[Cu(C2O4)2(H2O)]²⁻(aq), square pyramidal, doublet, ligand bound by 4 carboxyl O; ligand, in any protonation state: oxalate by ωB97M-V/SMD//B3LYP-D4 with no outer waters -> Wiberg bond order from Cu to the ligand's carboxyl O 0.21, Wiberg bond order from Cu to water 0.05
[Cu(C7H3NO4)(H2O)]⁻ dissolved in water, distorted T-shaped, singlet, ligand bound by 1 carboxyl O and 1 ring N; ligand, in any protonation state: dipicolinate by ωB97M-V/SMD//B3LYP-D4 with no outer waters -> Wiberg bond order from Cu to the ligand's carboxyl O 0.19, Wiberg bond order from Cu to the ligand's ring N 0.09, Wiberg bond order from Cu to water 0.18
[Cu(C2O4)(OH)]²⁻(aq), linear, singlet, ligand bound by 1 carboxyl O; ligand, in any protonation state: oxalate by ωB97M-V/SMD//B3LYP-D4 with no outer waters -> Wiberg bond order from Cu to the ligand's carboxyl O 0.24, Wiberg bond order from Cu to hydroxide 0.30
aqueous [Cu(C6H4NO2)(H2O)4]⁺, octahedral, doublet, ligand bound by 1 carboxyl O and 1 ring N; ligand, in any protonation state: picolinate by ωB97M-V/SMD//B3LYP-D4 with no outer waters -> Wiberg bond order from Cu to the ligand's carboxyl O 0.23, Wiberg bond order from Cu to the ligand's ring N 0.24, lowest Wiberg bond order from Cu to water 0.06, highest Wiberg bond order from Cu to water 0.16
aqueous [Cu(C4H2O4)(H2O)3], square pyramidal, doublet, ligand bound by 2 carboxyl O; ligand, in any protonation state: maleate by ωB97M-V/SMD//B3LYP-D4 with no outer waters -> Wiberg bond order from Cu to the ligand's carboxyl O 0.25, lowest Wiberg bond order from Cu to water 0.07, highest Wiberg bond order from Cu to water 0.15